DFT-PBEsol predicts that the (11-20) facet of Mg<sub>4</sub>SeTe<sub>3</sub> in P3m1, trigonal (11.3 Å slab) has an electron affinity (EA) of 3.46 eV.
r2SCAN+rVV10 predicts that a sheet of W<sub>2</sub>Te<sub>3</sub>S has an electron affinity (EA) of 3.81 eV.
HSE06@PBE predicts that the (111) surface of diamond cubic Si in Fd-3m (18.8 Å film, hydrogen-capped) has an electron affinity (EA) of 3.60 eV.
DFT-PBE predicts that the (110) facet of bismuth tantalate (BiTaO<sub>4</sub>) in I4<sub>1</sub>/amd, tetragonal (8.0 Å slab) has an electron affinity (EA) of 4.37 eV.
PBE+D3(BJ) predicts that a sheet of SnPtS<sub>4</sub> in P2/m, monoclinic (4-layer) has an electron affinity (EA) of 4.90 eV.
PBE+D3(BJ) gives a (110) film of InAs (about 9 Å thick, with P for the outermost As) an electron affinity (EA) of 4.16 eV.
DFT-r2SCAN gives the (110) facet of chalcopyrite copper indium diselenide in I-42d, tetragonal (6.1 Å slab) an electron affinity (EA) of 4.36 eV. In the lab, CuInSe2 (chalcopyrite, I-42d) shows an electron affinity of 4.58 eV (300 K).
DFT-PBEsol gives the (010) facet of gold(III) oxide (Au<sub>2</sub>O<sub>3</sub>) in Fdd2, orthorhombic (12.8 Å slab) an electron affinity (EA) of 6.32 eV.
DFT (LDA) predicts that a sheet of α-tin monoxide (2-layer) has an electron affinity (EA) of 3.66 eV. In the lab, SnO (P4/nmm) shows an electron affinity of 3.8 eV (printed film about 4 nm thick, UPS).
PBEsol+D3(BJ) gives the (0001) facet of CaMg<sub>2</sub>Bi<sub>2</sub> in P-3m1, trigonal (7.6 Å slab) an electron affinity (EA) of 3.19 eV.
DFT-r2SCAN gives the (100) facet of IrSbTe in Pca2<sub>1</sub>, orthorhombic (12.8 Å slab) an electron affinity (EA) of 4.61 eV.
r2SCAN+D4 predicts that a sheet of Bi<sub>5</sub>SbSeTe<sub>8</sub> has an electron affinity (EA) of 4.36 eV.
DFT-PBEsol predicts that the (100) facet of Cd<sub>2</sub>ZnS<sub>3</sub> in C2, monoclinic (6.0 Å slab) has an electron affinity (EA) of 4.04 eV.
PBE+D3 gives a sheet of In<sub>2</sub>TeSe in Cm, monoclinic (1L) (remark: doubtful) an electron affinity (EA) of 4.12 eV.
DFT-PBEsol gives the (11-20) facet of WSiC<sub>2</sub> in R3m, rhombohedral (6.2 Å slab) an electron affinity (EA) of 4.71 eV.
PBE+D3(BJ) predicts that a sheet of BiSb<sub>3</sub>Te<sub>6</sub> has an electron affinity (EA) of 3.92 eV.
DFT-PBE predicts that the (11-20) facet of CdZnO<sub>2</sub> in R3m, rhombohedral (5.1 Å slab) has an electron affinity (EA) of 4.61 eV.
DFT (LDA) gives a sheet of CrSBr in Pmmn (1 layer) an electron affinity (EA) of 5.71 eV.
DFT-HSE06 gives the (110) facet of chalcopyrite copper gallium diselenide (8.0 Å slab) an electron affinity (EA) of 3.88 eV. Measurements on CuGaSe2 (I-42d) find an electron affinity of 4 eV.
HSE06@PBE predicts that a (110) film of magnesium silicon nitride (MgSiN<sub>2</sub>) (roughly 10 angstroms thick, using the ordered phase's crystallographic axes, outermost magnesium atoms replaced by mercury) has an electron affinity (EA) of 3.09 eV.
DFT-PBE predicts that the (11-20) surface of Al2NP in R3m (6.9 Å film) has an electron affinity (EA) of 3.93 eV.
DFT-r2SCAN gives the (111) facet of cuprite-type silver oxide (5.6 Å slab) an electron affinity (EA) of 4.57 eV.
DFT-PBE gives the (111) facet of vacancy-ordered double perovskite cesium hexachlorostannate (6.2 Å slab) an electron affinity (EA) of 3.95 eV.
DFT-PBEsol gives the (100) facet of YSc<sub>2</sub>InN<sub>4</sub> in I-4m2, tetragonal (6.9 Å slab) an electron affinity (EA) of 2.90 eV.
PBE+D3 predicts that a (11-20) film of CdZn<sub>3</sub>S<sub>4</sub> (thickness ≈ 8 Å, indices referred to the ordered cell) has an electron affinity (EA) of 3.92 eV.
DFT-r2SCAN gives a sheet of 3R-MoSSe in R3m (2 layers) (remark: doubtful) an electron affinity (EA) of 5.03 eV.
PBE+D3(BJ) predicts that a sheet of TeSeO6 in C2 (2 layers) has an electron affinity (EA) of 6.87 eV.
DFT (LDA) gives a sheet of BiSbTe<sub>3</sub> in P2/m, monoclinic (1L) an electron affinity (EA) of 4.45 eV.
DFT-PBEsol predicts that the (001) facet of lutetium niobate (LuNbO<sub>4</sub>) in P2<sub>1</sub>, monoclinic (5.3 Å slab) has an electron affinity (EA) of 1.38 eV.
DFT (LDA) gives the point defect Bi<sub>Ge</sub> in a sheet of GeTiO<sub>3</sub> (1 out of 6) (remark: doubtful) an electron affinity (EA) of 3.34 eV.
DFT-PBE gives the (11-20) facet of InAl<sub>2</sub>As<sub>3</sub> in P3m1, trigonal (4.1 Å slab) an electron affinity (EA) of 3.66 eV.
DFT (LDA) predicts that the (100) facet of hafnium germanate (HfGeO<sub>4</sub>) in Cmmm, orthorhombic (6.5 Å slab) has an electron affinity (EA) of 6.56 eV.